Simulation summary

Within PET-OMat-S (machine-learned potential), a CuAl2-type NiZr₂(101) slab (10.2 Å thick film) is found to have a specific surface energy of 1.6 J/m2.
an ordered Hf₀.₅Zr₀.₅N(001) slab [I4₁/amd] (9.1 Å thick film) was studied in PET-OMat-S (machine-learned potential), where its specific surface energy equals 1.2 J/m2.
Within PET-OMat-S (machine-learned potential), a MoTa(100) slab [Cmmm] (4.9 Å thick film) is found to have a specific surface energy of 2.9 J/m2.
Within PBE, a marcasite-type ruthenium ditelluride(010) slab (16.0 Å thick film) (remark: doubtful: it includes the strain energy of another functional's geometry) is found to have a specific surface energy of 0.9 J/m2.